Simulation summary

Ca2La2Rh3 (R-3m) by r2SCAN -> lightness (L*) 76, CIELAB a* 3, b* (CIELAB color) 9, chroma C* 10
tetragonal YRhGaAl₄ (P4/mmm, No. 123) by r2SCAN -> R(450 nm) 54 %, R(550 nm) 52 %, R(633 nm) 52 %, R(650 nm) 51 %
KAs4O6(N3) (P6/mmm) by r2SCAN -> m*_DOS (electrons) 0.47 mₑ, N_C (300 K) 8.1e+18 per cm³, spacing of the two lowest CBs 0.41 eV, hole effective mass m_p* 2.6 mₑ, m*_DOS,h 5.3 mₑ, N_v at 300 K 3.1e+20 per cm³
Rb5ThO5 (C2/m) by r2SCAN -> magnetisation μ_0M 0.047 T, spin polarization P at the Fermi energy -100 %
monoclinic La₆IrP₂Se₃ (C2/m, No. 12), 193Ir Mössbauer effect by r2SCAN+rVV10 -> chemical isomer shift of Ir relative to iridium metal 3.70 mm/s
orthorhombic Sr₃LaNi₂O₈ (Amm2, No. 38) by r2SCAN+U -> N(E_F) 0.071 per eV per atom
hexagonal CaPd₆As₄ (P6̄m2, No. 187) by r2SCAN -> Im ε_inter at ħω = 0.5 eV 89, Im ε_inter at ħω = 0.75 eV 59, Im ε_inter at ħω = 1 eV 42, Im ε_inter at ħω = 1.25 eV 28, Im ε_inter at ħω = 1.5 eV 20, Im ε_inter at ħω = 2 eV 13
triclinic In₂USnCl₈ (P1̄, No. 2) by HSE06 -> calculated E_g (direct) 2.41 eV
Pd3Bi2Se (C2/c) by r2SCAN -> number of electrons in occupied 4p states per Se atom 4.4, occupied Se 4p band centre relative to E_F -4.28 eV
cubic ZrRhCu₄ (F4̄3m, No. 216) by r2SCAN -> N(E_F) 0.73 per eV per atom
Th6Mn23-type Yb₆Fe₂₃ (Fm3̄m, No. 225) by r2SCAN -> average atomic basin volume of ytterbium from Bader analysis 16.5 Å³, average atomic basin volume of iron from Bader analysis 14.5 Å³
orthorhombic CaLaPtCu (Amm2, No. 38) by r2SCAN -> compression modulus 61 GPa
monoclinic Ba₂Ru₂Ge₂C (C2/m, No. 12) by r2SCAN -> Im ε_inter at ħω = 3 eV 8.8, Im ε_inter at ħω = 5 eV 6.0
monoclinic C₉H₈O (P2₁/c, No. 14) by r2SCAN+rVV10 -> m_e* 6.70 mₑ
monoclinic InAsSe₃ (C2/m, No. 12) by r2SCAN+rVV10 -> cell volume per atom 29 Å³/atom
tetragonal SrAg₃Au (I4mm, No. 107) by r2SCAN -> calculated E_g^SOC 0.00 eV
triclinic Cu₃OF₅ (P1̄, No. 2) by r2SCAN -> hole band mass in a direction inclined at 3° to [001] 2.7 mₑ, hole effective mass at 10 degrees from the direction perpendicular to the bc plane 14 mₑ
tetragonal Ni₂IrPdSi₂ (P4mm, No. 99) by r2SCAN -> real dielectric function ε_1(633 nm) 5.2, imaginary permittivity ε″ at 633 nm 21
orthorhombic CuScHfSe₄ (Imma, No. 74) by r2SCAN -> elastic stiffness C11 124 GPa, elastic stiffness C12 42.6 GPa, elastic stiffness C13 55.4 GPa, elastic stiffness C22 111 GPa, elastic stiffness C23 58.9 GPa, elastic stiffness C33 103 GPa
trigonal NaFeAlH₆ (P312, No. 149) by HSE06 -> calculated E_gap 3.5 eV
monoclinic Nb₂V₂W₃ (C2/m, No. 12) by r2SCAN -> ⟨q_Bader⟩(Nb) 0.51 e, ⟨q_Bader⟩(V) 0.56 e, ⟨q_Bader⟩(W) -0.71 e
tetragonal MgRh₄In₃ (I4/mmm, No. 139) by r2SCAN -> closest Rh–In contact distance 2.73 angstrom, closest Mg–Rh contact distance 2.75 angstrom
monoclinic CrPSe₂S₂ (C2/m, No. 12) by r2SCAN+rVV10 -> average atomic basin volume of chromium from Bader analysis 10.4 Å³, average atomic basin volume of phosphorus from Bader analysis 12.2 Å³, average atomic basin volume of selenium from Bader analysis 27.2 Å³, average atomic basin volume of sulfur from Bader analysis 27.2 Å³
orthorhombic La₂PuS₅ (Pnma, No. 62) by r2SCAN -> Pu spin moment magnitude (with SOC) 3.81 μB, total spin moment M_spin with spin–orbit coupling (SOC) 3.86 μB per formula unit
monoclinic KCoInCl₆ (C2, No. 5) by r2SCAN+U+rVV10 -> energy separation to the next valence band of the same spin 0.02 eV
orthorhombic YAg₂Zn (Cmcm, No. 63) by r2SCAN -> 4d-projected local density of states at the Fermi level per eV per yttrium atom 1.26, 4d-projected local density of states at the Fermi level per eV per silver atom 0.052, 3d-projected local density of states at the Fermi level per eV per zinc atom 0.011
K2NaAlH6 (Fm-3m) by r2SCAN -> cell volume per atom 13 Å³/atom
hexagonal Ti₄CuSnN₂ (P6̄m2, No. 187) by r2SCAN -> mean interband ε″ (800–2500 nm) 50
NiP2O7 (R-3) by r2SCAN+U -> shear modulus 65.6 GPa, Young's modulus E 159 GPa, ν 0.21, density ρ 3.33 g/cc, incompressibility K 83.8 GPa, elastic anisotropy index Aᵁ 0.78
triclinic ordered Ba₂GeTe₂.₅Se₁.₅ (P1, No. 1) by r2SCAN+rVV10 -> compression modulus 29 GPa
tetragonal Ir₄CuAl₅ (P4/mmm, No. 123) by r2SCAN -> product of resistivity and electron mean free path along the least favourable axis 30.7 ×10⁻¹⁶ Ω m²
orthorhombic YCo₅P₂ (Immm, No. 71) by r2SCAN -> cell volume per atom 12 Å³/atom